| Formula | Space group | System | Method | Remark | Result |
|---|---|---|---|---|---|
| hexagonal BN | - | Mg_{B}–N_{B} complex, at the measured lattice, charge +2, spin 1/2, about C1 symmetry, nucleus: N with 2 B at 1.43 Å and 1 Mg at 1.97 Å, with the most spin | r²SCAN on HSE06 geometries | in a test radical the isotropic part was over 25% off the all-electron value | isotropic ¹⁴N hfcc 52.9 MHz; ¹⁴N anisotropic hyperfine constant b (A∥ = a + 2b) 31.3 MHz |
| w-AlN | - | Ge_{Al}–O_{N} complex, charge -1, spin 1/2, about C1 symmetry, nucleus: N with 3 Al at 1.82 to 1.84 Å, 2.33 Å from the atom with the most spin | DD-PBE0 on HSE06 geometries | this charge is never the stable one | isotropic ¹⁴N hfcc 60.3 MHz; ¹⁴N anisotropic hyperfine constant b (A∥ = a + 2b) 5.68 MHz; ¹⁴N quadrupole coupling constant e²qQ/h 0.68 MHz; local spin population from Voronoi analysis 0.131 electrons |
| hexagonal GaN | - | Sc_{Ga}–V_{Ga} complex, charge -1, spin 1, about Cs symmetry, nucleus: N with 3 Ga at 1.92 to 1.93 Å, with the most spin, mean of 2 alike | PBEsol on HSE06 geometries | - | isotropic ¹⁴N hfcc 12.4 MHz; ¹⁴N anisotropic hyperfine constant b (A∥ = a + 2b) 14.8 MHz; ¹⁴N quadrupole coupling constant e²qQ/h 2.47 MHz; local spin population from Voronoi analysis 0.657 electrons |
| beta-Si3N4 | #176 | C_{Si}–Ge_{Si} complex, charge +1, spin 1/2, about C1 symmetry, nucleus: N with 2 Si at 1.73 to 1.74 Å and 1 Ge at 1.82 Å, 2.74 Å from the atom with the most spin | HSE06 | - | isotropic ¹⁴N hfcc 8.48 MHz; ¹⁴N anisotropic hyperfine constant b (A∥ = a + 2b) 4.66 MHz; ¹⁴N quadrupole coupling constant e²qQ/h -2.28 MHz; quadrupolar asymmetry parameter ηQ 0.72; local spin population from Voronoi analysis 0.080 electrons; s-projected spin magnetization within the atom's PAW sphere 0.004 electrons |